Calculated properties

* interfacial Pb in the Cu(111)/Si₃N₄(0001) coincidence interface (beta polymorph of Si₃N₄), 0.50 nm² of interface per solute atom, surface cell ratio 9:1, relative rotation 0°, residual Si₃N₄ strain -0.3% / -0.3%: r²SCAN (remark: not checked against measurements; an idealized interface, with no sites tried inside the Si3N4; the conductor would break within itself first; the fracture surfaces are metastable) E_seg^FS, solute from a bulk substitutional site in Cu to the Cu fracture surface (negative = binding) -2.63 eV
* Ge at the Σ17(410)[001] STGB in fcc Cu, areal solute density 1/0.79 nm⁻²: r²SCAN (remark: not checked against measurements) surface binding energy of the solute relative to a substitutional site in bulk Cu, negative for binding, at the most stable site on either fracture surface -0.98 eV